First-principles data

Formula & Space group & System & Method & Remark & Result \\
\hline
HgCs$_{2}$S$_{2}$O$_{6}$ & R$\bar{3}$m & - & BLYP & without LO-TO splitting & highest Γ-point phonon frequency 829 cm-1 \\
AlGa$_{2}$PAs$_{2}$ & I$\bar{4}$m2 & ε$_{biax}$ = -2.4% in the (100) plane & GGA-PBEsol & - & CBM effective mass 0.35 mₑ \\
Ta2Nb2V3N7 & C2/m & - & GGA-PBEsol & - & density of states within about 0.4 eV of the Fermi energy 0.567 states/eV per atom \\
ReVSTe$_{3}$ & P3m1 & 2 GPa & PBE+D3(BJ) & - & density of states within about 0.2 eV of the Fermi energy 0.707 states/eV per atom \\
Al$_{4}$Pt & Ccce & - & LDA (VWN) & - & density of states within about 0.2 eV of the Fermi energy 0.384 states/eV per atom \\
Ge$_{5}$Si & P3m1 & ε$_{biax}$ = +2% in the (0001) plane & Tersoff (force field) & - & atomic volume 22.9 Å³ per atom \\
SnSSe & - & atomically thin sheet & HSE06@PBE & doubtful & IP 6.55 eV \\
ordered Zn$_{0.5}$Cd$_{0.5}$Te & P$\bar{4}$m2 & ε$_{biax}$ = +1.2% in the (001) plane & PBEsol+D3(BJ)+U & - & atomic volume 29.9 Å³ per atom \\
MnMoWB$_{2}$ & Cmmm & ε$_{biax}$ = -0.75% in the (001) plane & GGA-PBEsol & - & atomic volume 10.3 Å³ per atom \\
Tb3NiSi2Ge & Pnma & - & GGA-PBE & - & atomic volume 20.1 Å³ per atom \\
NiLiO$_{6}$Br & P312 & - & GGA-PBE & doubtful & mean electronic dielectric constant ε$_{∞}$ 7.158 \\
BaCu2O2 & I41/amd & - & GGA-PBE & - & theoretical minimum direct energy gap 1.398 eV \\
SnSi3CGe3 & Cm & -0.75% biaxial strain in the (010) plane & DFT-LDA & - & density of states within about 0.2 eV of the Fermi energy 0.177 states/eV per atom \\
LiCaPb2 & F-43m & - & RPBE & - & lowest zone-center optical phonon frequency (negative if imaginary) 59.25 cm-1 \\
Mg2ZrO4 & Fd-3m & - & MACE-MPA-0 (machine-learned potential) & - & E$_{f}$ -3.06 eV atom⁻¹ \\
Pb$_{5}$C$_{4}$Ge & R3m & - & optB88-vdW & - & theoretical band gap 0.00 eV \\